First-principles data

- ordered Zr$_{0.5}$Ti$_{0.5}$C(11$\bar{2}$0) slab in No. 166, 8.0 Å thick layer: PBE average nearest-neighbor distance 2.157 Å, geometric slab thickness excluding atomic radii 6.342 Å, minimum nearest-neighbour distance 2.050 Å
- reidite (zirconium orthosilicate) in No. 88, (001)-oriented surface, 8.0 Å thick layer: PBE average nearest-neighbor distance 1.750 Å, geometric slab thickness excluding atomic radii 7.017 Å, minimum nearest-neighbour distance 1.676 Å
- B2 ZrRu in Pm-3m, (110) surface, 4.6 Å film: PBEsol average nearest-neighbor distance 2.626 Å, geometric slab thickness excluding atomic radii 2.279 Å, minimum nearest-neighbour distance 2.626 Å
- elemental silver(0001) slab in No. 166, 14.2 Å thick layer: r2SCAN average nearest-neighbor distance 2.887 Å, geometric slab thickness excluding atomic radii 11.92 Å, minimum nearest-neighbour distance 2.887 Å